Calculated properties

Calculations on orthorhombic ordered Cd0.5Zn0.5Sb0.5As0.5 (space group Pca21) with r²SCAN's bands fitted to HSE06's (with spin-orbit coupling) yield a bandgap of the input band structure (HSE06 with SOC) of 0.44 eV.
Calculations on orthorhombic CsSn2GeSb3 (space group Pnma) (temperature: 900, bands: hse06, carriers: electrons, doping: 19) with r²SCAN's bands fitted to HSE06's (with spin-orbit coupling) yield a bandgap of the input band structure (HSE06 with SOC) of 0.62 eV.
With r²SCAN's bands fitted to HSE06's (with spin-orbit coupling), we obtain for rhombohedral Cu3TaTe3Se (space group R3m) (temperature: 600, bands: hse06, carriers: electrons, doping: 19) a bandgap of the input band structure (HSE06 with SOC) of 1.66 eV.
With r²SCAN's bands fitted to HSE06's (with spin-orbit coupling), we obtain for orthorhombic ordered Cd0.5Zn0.5Sb2 (space group F222) (temperature: 600, bands: hse06, carriers: electrons, doping: 19) a bandgap of the input band structure (HSE06 with SOC) of 0.28 eV.
Calculations on orthorhombic boron trioxide (space group Cmcm) with r²SCAN's bands fitted to HSE06's (with spin-orbit coupling) yield a bandgap of the input band structure (HSE06 with SOC) of 7.33 eV.
With r²SCAN's bands fitted to HSE06's (with spin-orbit coupling), we obtain for monoclinic Lu2Mo4O15 (space group P21/c) a bandgap of the input band structure (HSE06 with SOC) of 4.92 eV.
Calculations on orthorhombic Cd2ZnSe3 (space group Imm2) with r²SCAN's bands fitted to HSE06's (with spin-orbit coupling) yield a bandgap of the input band structure (HSE06 with SOC) of 1.60 eV.
Calculations on monoclinic lead(IV) sulfide (space group P2) (temperature: 300, bands: hse06, carriers: holes, doping: 19) with r²SCAN's bands fitted to HSE06's (with spin-orbit coupling) yield a bandgap of the input band structure (HSE06 with SOC) of 0.79 eV.
Calculations on β-PtO2 (space group Pnnm) (temperature: 600, bands: hse06, carriers: electrons, doping: 21) with r²SCAN's bands fitted to HSE06's (with spin-orbit coupling) yield a bandgap of the input band structure (HSE06 with SOC) of 2.04 eV.
Calculations on γ-Bi2MoO6 (temperature: 900, bands: hse06, carriers: electrons, doping: 19) with r²SCAN's bands fitted to HSE06's (with spin-orbit coupling) yield a bandgap of the input band structure (HSE06 with SOC) of 3.20 eV.
With r²SCAN's bands fitted to HSE06's (with spin-orbit coupling), we obtain for rhombohedral KBiTeSe (space group R3m) (temperature: 900, bands: hse06, carriers: holes, doping: 19) a bandgap of the input band structure (HSE06 with SOC) of 1.02 eV.
With r²SCAN's bands fitted to HSE06's (with spin-orbit coupling), we obtain for Sc2Au3Sb3 (space group Imm2) (temperature: 300, bands: hse06, carriers: holes, doping: 19) a bandgap of the input band structure (HSE06 with SOC) of 0.22 eV.